First-principles data

Ta2NbPC2 (space group Pm, monoclinic) by DFT (PBEsol) → average volume per atom 13.6 A^3/atom
PbGeSi (space group Cm, monoclinic) by DFT (r2SCAN) → average volume per atom 27.1 A^3/atom
Co2PtPd (space group Pmmm, orthorhombic) by EAM (force field) → average volume per atom 13.0 A^3/atom
Pb3C2Ge (space group P3m1, trigonal) by DFT (PBE) → average volume per atom 23.6 A^3/atom
WTiO4 (space group Pmmm, orthorhombic) by PET-MAD-S 1.6 (machine-learned potential) → average volume per atom 10.8 A^3/atom
NiCu3 (space group C2/m) by MACE-MPA-0 (machine-learned potential) → average volume per atom 11.7 A^3/atom
ordered Ba0.75Sr0.25ZrO3 (space group Pm, monoclinic) by DFT (PBE) → average volume per atom 15.0 A^3/atom
ordered HfSn0.5Si0.25Ge0.25O4 (space group Pmmm, orthorhombic) by MACE-MPA-0 (machine-learned potential) → average volume per atom 11.7 A^3/atom